Calculated properties

- AsNbSe₅ (No. 11): rev-vdW-DF2 electronic DOS in a window of about ±0.4 eV centered on the Fermi energy 0.310 states/eV per atom
- CrFe₂O₅ (No. 15): optB88-vdW electronic DOS in a window of about ±0.4 eV centered on the Fermi energy 0.687 states/eV per atom, highest spin moment of any atom 2.155 μ_B
- Zr4N (Pm-3m): DFT-LDA electronic DOS in a window of about ±0.4 eV centered on the Fermi energy 0.879 states/eV per atom
- CrPt2Al4 (C2/m), Si substituting for Al (11-fold site), 1 in 24: MS-B86bl electronic DOS in a window of about ±0.4 eV centered on the Fermi energy 0.187 states/eV per atom, spin polarization near the Fermi level -0.10 %, highest spin moment of any atom 3.049 μ_B
- CuNbPtRh (No. 119), Pd replacing Rh (PdRh), on 1 of 8 sublattice sites: OFR2 electronic DOS in a window of about ±0.4 eV centered on the Fermi energy 0.426 states/eV per atom
- TaPd (P4/nmm), Cd substituting for Pd, 1 in 16: HSE06 hybrid DFT electronic DOS in a window of about ±0.4 eV centered on the Fermi energy 0.442 states/eV per atom
- AgPd₆Sb (No. 123): BEEF-vdW electronic DOS in a window of about ±0.4 eV centered on the Fermi energy 0.767 states/eV per atom
- Al₃Co₂Cu (No. 123): r2SCAN meta-GGA electronic DOS in a window of about ±0.4 eV centered on the Fermi energy 0.369 states/eV per atom
- Sb3Te2Se2 (C2/m), S substituting for Te, 8.33% S: HSE06 hybrid DFT (remark: doubtful: the cells may differ in a second way, such as a distortion that only some of them made, so their differences needn't come from the stated change) electronic DOS in a window of about ±0.4 eV centered on the Fermi energy 0.227 states/eV per atom
- S₇Ta₂TeW₂ (No. 156), Bi replacing S (BiS) (site 5 of 7), on 1 of 21 sublattice sites: HSE06+D3(BJ) electronic DOS in a window of about ±0.4 eV centered on the Fermi energy 0.201 states/eV per atom
- GeTaY (No. 139), neutral native Ta interstitial (Taᵢ), 30 atoms/cell: WC electronic DOS in a window of about ±0.4 eV centered on the Fermi energy 0.717 states/eV per atom
- HfCoSi (Pnma), Bi substituting for Co, 1 in 8: r2SCAN meta-GGA electronic DOS in a window of about ±0.4 eV centered on the Fermi energy 0.550 states/eV per atom
- Al₂MoTi₃ (No. 164), neutral Al vacancy (VAl), 54 atoms/cell: rev-vdW-DF2 electronic DOS in a window of about ±0.4 eV centered on the Fermi energy 0.671 states/eV per atom
- Al₂C₄Ta₃Zr₃ (No. 156), neutral Zr vacancy (VZr) (site 3 of 3), 36 atoms/cell: DFT (PBEsol) electronic DOS in a window of about ±0.4 eV centered on the Fermi energy 0.311 states/eV per atom
- HfN₂U (No. 123): HISS electronic DOS in a window of about ±0.4 eV centered on the Fermi energy 0.495 states/eV per atom, mixing enthalpy with respect to Fm3̄m UN and Fm3̄m HfN 188.1 meV per atom
- HfN₂Sc₂ (No. 166): vdW-DF2 electronic DOS in a window of about ±0.4 eV centered on the Fermi energy 0.591 states/eV per atom
- InNZr₂ (No. 194), Sc replacing Zr (ScZr), on 1 of 16 sublattice sites: r2SCAN meta-GGA electronic DOS in a window of about ±0.4 eV centered on the Fermi energy 0.381 states/eV per atom
- B2 RhAl (Pm-3m): r2SCAN meta-GGA electronic DOS in a window of about ±0.4 eV centered on the Fermi energy 0.302 states/eV per atom
- InNi₆Sb (No. 123), neutral Sb antisite on the Ni site (SbNi) (next to 8 Ni and 4 Sb), 32 atoms/cell: HSE06 hybrid DFT (remark: doubtful: the average over energy may be far from the value at the Fermi level itself, and can even change the other way) electronic DOS in a window of about ±0.4 eV centered on the Fermi energy 0.381 states/eV per atom
- HfZr4TiN6 (Pm), neutral Zr vacancy (site 4 of 4), 24-atom cell: DFT (PBEsol) electronic DOS in a window of about ±0.4 eV centered on the Fermi energy 0.301 states/eV per atom
- C15 Cr₂Nb (No. 227): MS1 electronic DOS in a window of about ±0.4 eV centered on the Fermi energy 0.995 states/eV per atom
- RhTi₃ (No. 63): HSE06 hybrid DFT electronic DOS in a window of about ±0.4 eV centered on the Fermi energy 0.525 states/eV per atom
- Yb9Si13Ge2 (R3), far pair: HSE06 hybrid DFT (remark: doubtful) electronic DOS in a window of about ±0.4 eV centered on the Fermi energy 0.377 states/eV per atom
- Ru₂SiV (No. 123), Ta replacing vanadium (Ta_V), on 1 of 8 sublattice sites: HISS electronic DOS in a window of about ±0.4 eV centered on the Fermi energy 0.048 states/eV per atom, spin polarization near the Fermi level 73.60 %, highest spin moment of any atom 1.627 μ_B
- TiFeAs (P-62m): r2SCAN meta-GGA electronic DOS in a window of about ±0.4 eV centered on the Fermi energy 0.733 states/eV per atom
- As₄Cu₃La₂Pd (No. 115), neutral Cu antisite on the La site (CuLa), 30 atoms/cell: HISS electronic DOS in a window of about ±0.4 eV centered on the Fermi energy 0.267 states/eV per atom
- Fe₄ScTa (No. 216), neutral Ta vacancy (VTa), 24 atoms/cell: r²SCAN+rVV10 electronic DOS in a window of about ±0.4 eV centered on the Fermi energy 0.694 states/eV per atom, spin polarization near the Fermi level -26.78 %, total spin moment per cell 28.82 μ_B, highest spin moment of any atom 2.407 μ_B
- CaMg₂Pt (No. 62), neutral Ca antisite on the Pt site (CaPt), 32 atoms/cell: DFT (PBEsol) electronic DOS in a window of about ±0.4 eV centered on the Fermi energy 0.512 states/eV per atom
- GaLaRh (No. 194), neutral La vacancy (VLa), 24 atoms/cell: r²SCAN-L (remark: doubtful: the average over energy may be far from the value at the Fermi level itself, and can even change the other way) electronic DOS in a window of about ±0.4 eV centered on the Fermi energy 0.704 states/eV per atom
- As₃In₇Sb₄ (No. 12), Hg replacing In (HgIn) (next to 1 As and 5 Sb), on 1 of 21 sublattice sites: mBEEF electronic DOS in a window of about ±0.4 eV centered on the Fermi energy 0.506 states/eV per atom
- Ag₃AuBa₈ (No. 166), neutral Ba vacancy (VBa) (next to 2 Ag and 1 Au), 24 atoms/cell: HISS electronic DOS in a window of about ±0.4 eV centered on the Fermi energy 0.862 states/eV per atom
- Ag₃In₅ (No. 25): BEEF-vdW electronic DOS in a window of about ±0.4 eV centered on the Fermi energy 0.379 states/eV per atom